Computed values

1. S-covered ZrN(100) at a coverage of 9.5 S atoms/nm², starting from the clean surface, lateral cell area of 0.84 nm²: r2SCAN+rVV10 (remark: a rebuilt layer, which a real surface needn't reach; from a provisional projection; the slab may be too thin) mean S-Zr ICOHP (added S bonded to 3 Zr) -3.63 eV, mean S-Zr bond order ICOBI (added S bonded to 3 Zr) 0.70
2. rutile SnO2 (P42/mnm), Mo on Sn's site, net spin 0 μB at charge +2 and 1 μB at charge +1: r2SCAN (remark: this method missed its lab check) transition level above valence band (+2/+1) 0.60 eV, transition level below conduction band (+2/+1) 1.18 eV
3. a-InGaO (In:Ga = 2:1), O atom (bonded to 1 In and 2 Ga; 2.71 Å from the defect) at an O vacancy holding one H (charge +1; as H on metal; the missing O was bonded to 1 In and 2 Ga; nearest metals In at 1.6 Å, Ga at 1.9 Å, Ga at 3.2 Å, In at 3.2 Å and Ga at 3.3 Å): r2SCAN (remark: such values missed their lab check; a learned potential made the glass; includes a lasting rearrangement of the glass) quadrupole coupling C_Q of ¹⁷O 5.25 MHz, field-gradient asymmetry η 0.73
4. α-cristobalite SiO2(101) with 4.9 single silanols per nm², reaction O-AlMeCl* + H → O-AlCl* + CH4 (ligand's removal by a hydrogen atom; following O-H* + AlMe2Cl → O-AlMeCl* + CH4; the grafted Al is bonded to one O and one OH of the surface), 1.63 nm² cell: HSE06-D3(BJ)//r2SCAN+rVV10 calculated gap of the thin slab with its surface states (before the step) 6.39 eV, highest occupied level of the slab (before the step, relative to vacuum) -7.99 eV, lowest unoccupied level of the slab (before the step, relative to vacuum) -1.60 eV, calculated gap of the thin slab with its surface states (at the transition state) 2.10 eV, calculated gap of the thin slab with its surface states (after the step, with any gaseous product gone) 2.74 eV, highest occupied level of the slab (after the step, with any gaseous product gone, relative to vacuum) -5.38 eV